DFT results

r2SCAN+SOC predicts that hexagonal HfZrCGe [No. 187] has a D(E) averaged from about 0.4 eV below to about 0.4 eV above EF of 0.357 states/eV per atom.

HSE06 predicts that Sc3CoGa3Ge2 [P31m] has a D(E) averaged from about 0.4 eV below to about 0.4 eV above EF of 0.215 states/eV per atom.

PBEsol gives La substituting for Ba (LaBa) in hexagonal Ba₂Cu₆P₃ (barium copper phosphide) [No. 189] (1 in 6) a D(E) averaged from about 0.4 eV below to about 0.4 eV above EF of 0.270 states/eV per atom.

r2SCAN+SOC predicts that a neutral Rh-on-Ir antisite in Ir2RhGa4 [I4/mmm] (28-atom cell) has a D(E) averaged from about 0.4 eV below to about 0.4 eV above EF of 0.403 states/eV per atom.

PBEsol predicts that monoclinic CaIn₂SnTe₄ (calcium indium tin telluride) [No. 10] has a D(E) averaged from about 0.4 eV below to about 0.4 eV above EF of 0.432 states/eV per atom.

HSE06 gives Zn substituting for Co in Zr6CoSi2 [P31m] (1 in 6) a D(E) averaged from about 0.4 eV below to about 0.4 eV above EF of 0.744 states/eV per atom.

HSE06 predicts that Cd substituting for Zn (CdZn) (site 1 of 4) in tetragonal Ir-Ag-Zn compound Ir₂AgZn₉ [No. 123] (1 in 36) has a D(E) averaged from about 0.4 eV below to about 0.4 eV above EF of 0.230 states/eV per atom.

r2SCAN gives a neutral Ni vacancy in Ni2CuSb [Fm-3m] (32-atom cell) a D(E) averaged from about 0.4 eV below to about 0.4 eV above EF of 0.497 states/eV per atom.

PBEsol gives Ni substituting for Pt (NiPt) in tetragonal Mg-Ti-Ir-Pt compound MgTiIrPt [No. 119] (1 in 8) (remark: doubtful: the average over energy may be far from the value at the Fermi level itself, and can even change the other way) a D(E) averaged from about 0.4 eV below to about 0.4 eV above EF of 0.401 states/eV per atom.

PBEsol predicts that orthorhombic Ca-Mg-Rh compound CaMg₄Rh [No. 51] has a D(E) averaged from about 0.4 eV below to about 0.4 eV above EF of 0.538 states/eV per atom.

HSE06+D3(BJ) predicts that Se substituting for S (SeS) (site 1 of 2) in trigonal Zr₃S₂Te₄ [No. 156] (25% Se) has a D(E) averaged from about 0.4 eV below to about 0.4 eV above EF of 0.173 states/eV per atom.

r2SCAN+rVV10 predicts that a neutral Si antisite on the Ni site (SiNi) in rhombohedral Rh₄NiSi₂ (rhodium nickel silicide) [No. 166] (28-atom cell) has a D(E) averaged from about 0.4 eV below to about 0.4 eV above EF of 0.568 states/eV per atom.